When Ba₅Nb₂O₉ [I4/mmm] is calculated with HSE06, the calculated band-gap energy is 0.00 eV.

When HgLi₂Se₄Si [Pmn2₁] is calculated with r²SCAN+rVV10, the crystallographic density D_x is 4.88 g/cm3, the E_compound − E_competing phases is -14 meV atom⁻¹ and the E_coh is 3.28 eV atom⁻¹.